Simulation summary

With GGA-PBEsol, we obtain for CsRbPdSe$_{2}$ (space group #12) a static permittivity of 10.4. Calculations on FeGaGe (space group #70) with r²SCAN yield a theoretical band gap of 0.00 eV. With r2SCAN+SOC, we obtain for FrLuS$_{2}$ (space group #166) a volume of 28.5 Å³ per atom. Calculations on Cs4BeP2 (space group R-3m) with HSE yield an elastic constant C44 of 4.92 GPa, a Poisson's ratio (Hill average) of 0.301, a longitudinal speed of sound in a polycrystal of 2.595 km/s, a transverse speed of sound in a polycrystal of 1.383 km/s and an elastic Debye temperature of 133.5 K. Calculations on the (010) face of Ag$_{2}$AlTe$_{3}$ (space group #9) (d$_{slab}$ = 19.9 Å) with HISS yield a density of states within about 0.2 eV of the Fermi level of 0.507 states/eV per atom. Calculations on the (010) face of YNbO$_{4}$ (yttrium orthoniobate) (space group #13) (d$_{slab}$ = 5.4 Å) with HSE yield an ionization potential of 8.12 eV. With HSE, we obtain for the (001) face of Cd$_{3}$O$_{2}$Cl$_{2}$ (space group #14) (d$_{slab}$ = 11.9 Å) an ionization potential of 7.24 eV. With GGA-PBEsol, we obtain for the (110) surface of BNbO4 (space group F-43m) (13.4 Å film) a surface energy of 1.69 J/m². Calculations on a film, in (101) orientation, of PtGaSi (~10 Å thick, indexed on the ordered crystal's axes, outermost Ga replaced by Al) with MS-PBEl (remark: doubtful) yield a density of states within about 0.2 eV of the Fermi level of 0.455 states/eV per atom. With r²SCAN, we obtain for a Cd atom occupying an Ag lattice site (site 13 of 17) in Ag$_{17}$Cu$_{3}$ (space group #1) (1 in every 34 substituted) a lattice constant a of 6.420 Å, a lattice constant b of 7.561 Å, a lattice constant c of 7.554 Å, a mean distance from the doped site to its 12 nearest neighbours of 2.887 Å and a change in volume per atom of 0.369 %. When MgF2 (P42/mnm) is measured, the formation enthalpy is -1124 kJ/mol, or -3.883 eV/atom (298 K, fluorine bomb calorimetry). With SevenNet-l3i5 (machine-learned potential), we obtain for rutile magnesium difluoride an energy of formation of -3.57 eV per atom. With N12, we obtain for the (100) face of ordered Sn$_{0.2}$Ge$_{0.4}$Si$_{0.4}$ (space group #12) (10.1 Å layer with hydrogen surface passivation) (remark: doubtful: it includes the strain energy of another functional's geometry) a surface energy relative to the bulk and H2 molecules of 0.392 J/m². With LDA, we obtain for a neutral H interstitial defect in Sn$_{2}$Te$_{3}$ (space group #166) (35 atoms per supercell) a density of states within about 0.4 eV of the Fermi level of 0.497 states/eV per atom. Calculations on As substituting for Li in ferroelectric LiNbO3 (space group R3c) (1 in 8) with LDA (remark: doubtful) yield a net spin moment of the cell of 0.026 μB. With r2SCAN+SOC, we obtain for a Ga atom occupying a Zn lattice site (next to 1 Ni and 2 Zn) in La$_{2}$NiZn$_{3}$ (space group #25) (1 in every 12 substituted) a density of states within about 0.4 eV of the Fermi level of 0.804 states/eV per atom. With HISS, we obtain for MgMnF$_{4}$ (space group #15) a theoretical band gap of 6.45 eV. With HSE, we obtain for a neutral Pd-on-Zr antisite defect in Zr$_{2}$PdSi$_{2}$ (space group #127) (40 atoms per supercell) (remark: doubtful: the average over energy may be far from the value at the Fermi level itself, and can even change the other way) a density of states within about 0.4 eV of the Fermi level of 0.309 states/eV per atom. Calculations on the (10-10) face of alpha-uranyl oxide (space group #164) (d$_{slab}$ = 9.8 Å) with rVV10+U yield an electron affinity of 5.82 eV. Calculations on the (100) face of RbKMgH$_{4}$ (space group #107) (d$_{slab}$ = 10.1 Å) with r2SCAN+rVV10 yield an electron affinity of 0.60 eV. With GGA-PBEsol, we obtain for the (10-10) face of Rb$_{2}$PuCl$_{6}$ (space group #164) (d$_{slab}$ = 6.3 Å) an electron affinity of 4.74 eV. With HSE12s, we obtain for a film, in (0001) orientation, of TaRh$_{3}$ (approximately 11 Å thick, with Co on the outermost Rh sites) a density of states within about 0.2 eV of the Fermi level of 0.211 states/eV per atom, a spin polarisation near the Fermi level of -44.29 % and a largest spin moment on one atom of 2.352 μB. With PET-MAD-S 1.6 (machine-learned potential), we obtain for a neutral F interstitial in In2Ga2N3As (space group Cm) (32-atom cell, from the pure elements) a defect formation energy of -3.27 eV. Calculations on Sc$_{2}$ZnN (space group #63) with r²SCAN yield a density of states within about 0.4 eV of the Fermi level of 0.471 states/eV per atom. With HISS, we obtain for CrPO5 (space group P4/n) a largest spin moment on one atom of 1.005 μB. With HSE, we obtain for Mn substituting for Si (site 4 of 5) in Sn7Si5 (space group Pm) (1 in 10) (remark: doubtful: the moment doesn't fit the electron count, so bands are partly filled on this k-mesh) a theoretical gap between filled and empty levels of 0.000 eV, a net spin moment of the cell of 3.75 μB and a largest spin moment on one atom of 4.218 μB. With MS1, we obtain for Hg$_{2}$GePbP$_{4}$ (space group #82) a volume of 24.7 Å³ per atom. With HSE, we obtain for Zr$_{2}$NbCN$_{2}$ (space group #139) a density of states within about 0.4 eV of the Fermi level of 0.265 states/eV per atom. With HSE, we obtain for a two-dimensional crystal of ZrBrCl (remark: doubtful) an electron affinity of 2.85 eV. Calculations on the (010) face of Na$_{2}$PtS$_{2}$ (space group #71) (d$_{slab}$ = 9.9 Å) with HISS+SOC (remark: doubtful: it includes the strain energy of another functional's geometry) yield a surface energy of 0.58 J/m². With r²SCAN, we obtain for the (110) surface of VRu2Ga (space group Fm-3m) (6.3 Å film) a surface energy of 2.63 J/m². With GGA-PBEsol, we obtain for the (010) face of HgGa$_{2}$Se$_{2}$ (space group #12) (d$_{slab}$ = 3.7 Å) a surface energy of 0.40 J/m². With HSE12, we obtain for the (11-20) surface of Be6NiZn (space group R-3m) (5.5 Å film) (remark: doubtful: it includes the strain energy of another functional's geometry) a surface energy of 1.84 J/m².